First-principles data

orthorhombic rhodium monosilicide in Pnma, Cu interstitial defect (Cuᵢ) by DFT (r2SCAN) => Cu Bader charge -0.51 e, magnetic moment on the Cu atom 0 Bohr magnetons, Ω_rel 13.0 Å3, minimum Cu-Si distance 2.14 angstrom, minimum Cu-Rh distance 2.47 angstrom
bare Cu(111), surface Cu atom (bonded to 9 Cu, and to N of the adsorbate; 0.2 Å above the adsorbate-free surface's top heavy atom) beside intact adsorbed tBuNH2, coverage 1.14 per nm² by r²SCAN on r²SCAN+rVV10 geometries => ground-state Bader charge of Cu 0.17 e, QTAIM charge of Cu in the presence of the core hole, including the hole's charge 0.67 e
an extra Cu atom in amorphous HfAl2O5, charge +1, mean over cells by DFT (r2SCAN) (remark: a learned potential made the glass) => Bader atomic charge of Cu at the TS of the hop 0.60 e, total spin magnetic moment at the top of the migration barrier 0.0 Bohr magnetons, distance between Cu and the closest neighboring atom in the activated state of migration 1.94 angstrom, strain energy of the amorphous host at the migration saddle point 1.02 eV
cubic trinickel silicide in Pm-3m, vacancy-assisted Cu migration, on Ni's site, paired with a vacancy of Ni by DFT (r2SCAN) => q_Bader(Cu) at the transition state 0.00 e, magnetic moment of Cu at the transition state 0 Bohr magnetons, relaxation volume at the saddle point -0.1 Å3, closest Cu-Ni contact in the saddle-point configuration 2.41 angstrom, closest Cu-Si contact in the saddle-point configuration 2.51 angstrom